First-principles data

rev-vdW-DF2 gives β-tin(II) selenide a lattice constant a of 4.264 Å, a lattice parameter b of 11.76 Å, a lattice parameter c of 4.273 Å, a mass per unit volume of 6.129 g/cc, an average distance from each atom to its closest neighbor of 2.741 Å and a min. Sn–1NN distance of 2.741 Å. In the lab, SnSe (Pnma) shows a density of 6.179 g/cm³.

WC predicts that CdRhGe3 [I4mm, tetragonal] has an electronic density of states near the Fermi level (within about 0.2 eV) of 0.358 states/eV per atom.

DFT-r2SCAN predicts that BaPbHfZrO6 [Pmmm, orthorhombic] (-2% [010] uniaxial strain) has a lattice constant a of 4.184 Å, a lattice parameter b of 5.776 Å, a lattice parameter c of 5.941 Å, a mass per unit volume of 8.214 g/cc, an average distance from each atom to its closest neighbor of 2.236 Å and a min. Pb–1NN distance of 2.888 Å.

revTPSS predicts that NiCdZn2 [P4/mmm, tetragonal] has an electronic density of states near the Fermi level (within about 0.2 eV) of 0.386 states/eV per atom.